DFT results

- combined attack of HF and H3O⁺ on a Si(NH2)3-NHCH3 cluster representing SiCN with Si–N bond rupture in aqueous medium, 3 further explicit waters, etchant at 1 mol/L, its parts already together, associative path: r2SCAN-D4/SMD//B3LYP-D4 (remark: this method missed its lab check; the change with temperature is unreliable; probably overstates the barrier, as another protonated group would leave first; ωB97M-V's Si-N barriers are far below those from measured etch rates) log10 of the Eyring rate per bond in s⁻¹ (80 °C, 1 mol/L of preassociated etchant) 6.5
- SiOCH model surface of methylated a-SiO2 (2.8 Si-CH3/nm², 1.4 OH/nm²), reaction O-H* + PH2(tBu) → O-PH(tBu)* + H2 (PH2(tBu) = (tert-butyl)phosphine), 1.45 nm² cell: ωB97M-V//r2SCAN+rVV10 (remark: not checked against measurements; one patch of a glass that a learned potential made; the slab may have a lower form) reaction energy (from the separated reactants to the adsorbed products) -0.34 eV, reaction energy (from the separated reactants to the separated products) -0.28 eV, desorption energy of the gaseous product 0.06 eV
- the reaction TiF2* + H* → TiF* + HF* on Si-terminated C49-TiSi2(021) (axes a < c < b): optB88-vdW//rev-vdW-DF2 (remark: this method puts whole depositions too far uphill; the surface itself rearranges) reaction energy (each species adsorbed separately) 1.59 eV
- gas-phase reaction GeCl3(OMe) → GeCl2(OMe) + Cl: PBE0-D3(BJ) bond dissociation enthalpy at 298 K 372.3 kJ/mol, reaction entropy at 298 K and 1 bar 148 J/(mol K)
- unsupported (110) thin film of fluorite-structured CeO2 (Fm-3m) with 8 cation layers, with 2 HF taken up on each face per 42 Å² cell: LDA on r2SCAN+rVV10 geometries (remark: not checked against measurements) surface energy (mean of both faces, relative to the crystal and free HF at 0 K) 0.0 J/m², energy relative to the bulk cubic (fluorite, Fm-3m) phase and free HF at 0 K 1.3 meV per cation, energy change from the bare film (per HF taken up, negative if favorable) -1.738 eV
- intact Al–O bond near the amorphous Al2O3/amorphous InGaZn4O7 interface, 0.9 Å into the amorphous Al2O3 from interface 1, total charge 0, reaction: Al-O + H2 → Al-H + H-O: DFT (r2SCAN) (remark: one path at one site in one model; the reactants have a lower arrangement; only H's modes are counted, with one too many at the saddle; not checked against measurements) zero-point correction to the forward barrier (with hydrogen) -0.017 eV, zero-point correction to the forward barrier (with deuterium) -0.012 eV, zero-point correction to the reverse barrier (with hydrogen) -0.077 eV, zero-point correction to the reverse barrier (with deuterium) -0.055 eV, zero-point correction to the reaction energy (with hydrogen) 0.060 eV, zero-point correction to the reaction energy (with deuterium) 0.042 eV
- Al (Fm-3m), cleavage through a sheet of interstitial N in the (111) plane, 3.63 N per nm² or 1 per 4 primitive cells of the plane, neutral cell, cut between atomic planes 2.30 Å apart: PBEsol on rescaled r2SCAN geometries (remark: not checked against measurements) change in the relaxed work of separation per N atom (its segregation energy from the crystal to the new surface, negative if it embrittles) -0.33 eV, relative change in the relaxed work of separation (from the pure crystal's) -9.6 %, relaxed work of separation (both faces together) 1.766 J/m²
- a-InZnO (In:Zn = 1:3), O atom (of a hydroxyl; neighbours Zn at 2.09 Å (which has 4 O), Zn at 2.13 Å (5 O), In at 2.19 Å (6 O); H at 0.976 Å; 0.98 Å from the defect) at interstitial H (charge -1; as a hydroxyl; nearest metals Zn at 2.3 Å, Zn at 2.5 Å, Zn at 2.6 Å, In at 2.7 Å and Zn at 3.0 Å): DFT (r2SCAN) (remark: such values missed their lab check; a learned potential made the glass; it may ionize in a larger cell; metals trap two of the electrons, and in HSE06 such forms are almost never as stable as charge +1) quadrupole coupling C_Q of ¹⁷O -5.15 MHz, field-gradient asymmetry η 0.29
- gas-phase dissociation AlMe2(NSi2H6) → AlMe2 + NSi2H6: PBE0-D3(BJ)//ωB97X-D3(BJ) (remark: not checked against measurements) bond dissociation energy at 0 K 4.75 eV
- the reaction CH3C(CH3)NH* → CH3C(CH3)N* + H* on N-terminated ε-TaN(10-11): harmonic transition-state theory on r2SCAN+rVV10//rev-vdW-DF2 (remark: the same calculation in rev-vdW-DF2 missed its lab check on barriers) log10 of the forward rate constant in s⁻¹ (200 °C) -2.6, log10 of the forward rate constant in s⁻¹ (300 °C) 0.3, log10 of the forward rate constant in s⁻¹ (400 °C) 2.3, log10 of the backward rate constant in s⁻¹ (300 °C, per site at unit coverages) -3.7, log10 of the reaction probability per collision from the gas (300 °C) 0.0
- the reaction IrH(PF3)4(g) + 9/2 H2O2(g) → Ir(s) + 4 POF3(g) + 5 H2O(g): optB88-vdW//rev-vdW-DF2 (remark: this method missed its lab check, putting depositions too far uphill) electronic reaction energy -14.81 eV, reaction free energy with each gas at 1 bar (200 °C) -17.05 eV, reaction free energy with each gas at 1 bar (300 °C) -17.49 eV, reaction free energy with each gas at 1 bar (400 °C) -17.91 eV
- LaSn (Cmcm), r2SCAN structure, axes c < a < b: DFT (PBEsol) ballistic conductance per area (across the (111) plane) 0.386 ×10¹⁵ S/m²
- parallel bilayer of SnS2 on H-MoTe2 in AbA CaB stacking, sites lettered from the bottom, anions in capitals, strained to a common lattice: DFT-LDA (remark: not checked against measurements; rough, as the gap is nearly or fully closed) valence band maximum relative to the vacuum above -5.354 eV, conduction band minimum relative to the vacuum above -5.339 eV
- amorphous form of In2O3, O atom (bonded to 4 In; 3.49 Å from the defect) at an O vacancy (charge +2; the missing O was bonded to 3 In; nearest metals In at 2.4 Å, In at 2.6 Å, In at 2.8 Å, In at 3.8 Å and In at 3.9 Å): DFT (r2SCAN) (remark: such values missed their lab check; a learned potential made the glass) quadrupole coupling C_Q of ¹⁷O -2.14 MHz, field-gradient asymmetry η 0.21
- gaseous HfCl3(Me-amd), name: trichloro(N,N'-dimethylacetamidinato)hafnium: ωB97M-V//ωB97X-D3(BJ) change in the cation's energy on relaxing from the neutral's geometry -0.36 eV, change in the anion's energy on relaxing from the neutral's geometry -0.39 eV
- Rh(hfac)(CO)2/O2/H2 thermal ALD process for Rh on Rh(111), doses: 10 Pa for 2 s then 100 Pa for 10 s then 100 Pa for 10 s, with 5 s purges, hfac: hexafluoroacetylacetonate: a mean-field microkinetic model on RPBE//rev-vdW-DF2 (worse than guessing on published processes) (remark: this model missed its lab check; depends on steps whose barriers are unknown; the model has no sink for the precursor's carbon, so any that stays limits growth; no growth of Rh, with solid C favoured; that may be false, as this functional puts deposition too far uphill) net Rh growth per cycle (100 °C) 0.027 atoms/nm²
- gas-phase dissociative ionization e⁻ + InMe3 → InMe2 + CH3⁺ + 2 e⁻: CCSD(T)//ωB97X-D3(BJ) (remark: not checked against measurements) thermochemical threshold energy at 0 K 12.52 eV
- amorphous InGaZnO4 (cooled at 270 K/ps), Ga atom (neighbours O at 1.81, 1.85 and 1.99 Å; H at 1.55 Å; nearest metal Zn at 2.70 Å; 1.55 Å from the defect) at interstitial H (charge -1; as H on metal; nearest metals Ga at 1.6 Å, Zn at 3.0 Å, In at 3.0 Å, Zn at 3.1 Å and Ga at 3.2 Å): DFT (r2SCAN) (remark: not checked against measurements; a learned potential made the glass; usually not the lowest form at this charge; includes a lasting rearrangement of the glass; without the cell's charged background, about 0.2 eV higher per unit of positive charge; with the core hole its sign may differ) initial-state Ga 1s binding-energy shift (relative to its element's mean in the defect-free film) -0.12 eV, initial-state Ga 1s binding-energy shift (relative to the same atom without the defect) 0.14 eV
- CH3N* → CH3* + N* on TiN(100) (N/Ti-terminated): RPBE//rev-vdW-DF2 (remark: not checked against measurements) reaction energy (each species adsorbed separately) 1.45 eV
- gas-phase dissociation GeMe2Cl → GeMe2 + Cl: PBE0-D3(BJ)//ωB97X-D3(BJ) (remark: not checked against measurements; a structure keeps a stray imaginary mode) bond dissociation energy at 0 K 3.26 eV
- Ag at the Mo/TiN coincidence phase boundary, (110) plane of Mo against the Ti-terminated (111) plane of TiN, one solute atom per 0.98 nm², matched at 14:13 surface cells, rotated by 0.8°, TiN strained by 0.2% and -2.7%: RPBE (remark: the same calculation in r2SCAN missed its lab check; an idealized interface, with no sites tried inside the TiN) Rice-Wang change in the work of separation per solute atom (negative if embrittling) (solute on the Mo fracture surface) -1.02 eV
- NH2/H-terminated AlN(10-10) (one NH2 on each surface Al, one H on each surface N), band of the N-H stretch of weakly hydrogen-bonded NH bonded to three Al (one mode per cell) at the reacting site before the step N-H* + MoO2Cl2 → N-MoO2Cl* + HCl, 0.9 nm² cell: r2SCAN+rVV10 (remark: not checked against measurements) infrared intensity (per cell, field normal to the surface) 18 km/mol
- clean (110) surface of molybdenum in comparison with amorphous SiO2 bearing 4.1 OH per square nanometer, initial uptake of HfCl4 after the inhibitor aniline (100 Pa; a full layer wherever it stays), precursor at 10 Pa: transition-state theory on rev-vdW-DF2//r2SCAN+rVV10 (no better than guessing on published processes) (remark: this method missed its lab check on sticking probabilities; first steps on ideal surfaces, not a film's selectivity; one patch of a glass that a learned potential made; the limits are for a further step that takes 1 s or no time; the slab has a lower form; this approach missed its lab check on selectivity; uptake on Mo(110) may be too high) lower limit of log10 of the uptake rate on Mo(110) over that on SiO2 (150 °C) -14.5, lower limit of log10 of the uptake rate on Mo(110) over that on SiO2 (250 °C) -14.7, lower limit of log10 of the uptake rate on Mo(110) over that on SiO2 (350 °C) -14.4, upper limit of log10 of the uptake rate on Mo(110) over that on SiO2 (150 °C) -11.0, upper limit of log10 of the uptake rate on Mo(110) over that on SiO2 (250 °C) -9.3, upper limit of log10 of the uptake rate on Mo(110) over that on SiO2 (350 °C) -7.8
- amorphous In-Ga-Zn-O (In:Ga:Zn = 1:1:2), H atom (neighbours In at 1.71 Å (which has 4 O), Zn at 1.84 Å (3 O); nearest O at 2.58 and 2.58 Å; H at 2.23 Å) at an O vacancy holding two H (charge 0; as two H on metals; the missing O was bonded to 2 In and 2 Zn; nearest metals Zn at 2.1 Å, Zn at 2.2 Å, In at 2.2 Å, In at 2.5 Å and Zn at 3.5 Å): LAK on r2SCAN geometries (remark: such values missed their lab check, which had only other elements; a learned potential made the glass) quadrupole coupling C_Q of ²H 0.090 MHz, field-gradient asymmetry η 0.07
- interfacial Ti at coincident Ru(0001)/TaN(0001) (WC type, Ta-terminated), one solute atom per 1.01 nm², matched at 16:13 surface cells, rotated by 13.9°, TaN strained by 2.2% and 2.2%: DFT (r2SCAN) (remark: not checked against measurements; an idealized interface, with no sites tried inside the TaN; the host has moments that may be an artifact; the conductor would break within itself first) free-surface segregation energy from a substitutional site in bulk Ru (negative if bound) (solute on the Ru fracture surface) -0.60 eV
- reaction cyclo[CH2CH2CH2CHCHCH]* → chd* + H* on Si-terminated tetragonal WSi2(112), chd: 1,3-cyclohexadiene: rev-vdW-DF2 (remark: the barrier may be too low, as DFT didn't follow the whole path) C-H distance in the transition state (breaking bond) 1.82 Å, magnitude of the transition state's imaginary frequency (rigid slab) 370 cm-1, net Bader charge on the adsorbate in the transition state -0.86 e, zero-point correction to the forward barrier -0.17 eV
- a-HfO2 (6.7 OH/nm²), reaction O-H* + HfCp(NMe2)3 → O-Hf(C5H5)(NMe2)2* + HNMe2 (HfCp(NMe2)3 = (cyclopentadienyl)tris(dimethylamido)hafnium) at a full inhibitor layer of methanesulfonic acid (bound by MeSO3H + OH* → CH3SO3* + H2O; 4.2 per nm²), 1.19 nm² cell, gas at 10 Pa: transition-state theory on r2SCAN+rVV10 (remark: not checked against measurements; a higher saddle may lie on the way; a product has no bond to the surface, and might desorb; a surface atom is drawn up, over an unknown barrier; an unconfirmed saddle; one patch of a glass that a learned potential made; with estimated vibrations) log10 of the net rate per site in s⁻¹, ignoring competing reactions (150 °C) -29.5, log10 of the net rate per site in s⁻¹, ignoring competing reactions (250 °C) -25.2, log10 of the net rate per site in s⁻¹, ignoring competing reactions (350 °C) -22.3
- zinc-blende GaAs (F-43m), interstitial Al, in the lowest form on its migration path: DFT (PBEsol) (remark: the same calculation in r2SCAN missed its lab check) relaxation volume (charge +3, Fermi level at the valence band top) 26.4 Å³, relaxation volume (charge +3, Fermi level at the conduction band bottom) 77.8 Å³
- B-doped wurtzite GaN with B on 8.33% of cation sites, (0001) film at -1% biaxial strain, one quasi-random Ga44B4N48 cell, single domain: DFT-LDA (remark: not checked against measurements) elastic constant C11 407 GPa, elastic constant C12 159 GPa, elastic constant C13 110 GPa, elastic constant C33 446 GPa, elastic constant C44 102 GPa
- reaction [Ce(C2O4)(H2O)6]⁺ + C2O4²⁻ ⇌ [Ce(C2O4)2(H2O)4]⁻ + 2 H2O in aqueous solution, ligand, in any protonation state: oxalate: PBE0-D3(BJ)/SMD//B3LYP-D4 with no outer waters (remark: the same calculation in ωB97M-V/SMD missed its lab check; the method's mean absolute error on like measurements is 8.8 log units) log10 of the binding constant at 25 °C 10.1
- an isolated pair of neutral He and Ga atoms, lowest electronic state found, positive if the Ga end is positive: scalar-relativistic r2SCAN dipole moment (0.07 Å apart) -0.08 D, dipole moment (0.1 Å apart) -0.01 D, dipole moment (0.125 Å apart) 0.06 D, dipole moment (0.15 Å apart) 0.12 D, dipole moment (0.2 Å apart) 0.15 D, dipole moment (0.25 Å apart) 0.12 D
- Mo (Im-3m), vacancy-trapped phosphorus, P next to 14 Mo, including the vacancy's formation, P taken from P2 gas: PBEsol on rescaled r2SCAN geometries (remark: not checked against measurements) solution energy (without zero-point energy) -1.47 eV, solution energy (with zero-point energy from r2SCAN) -1.47 eV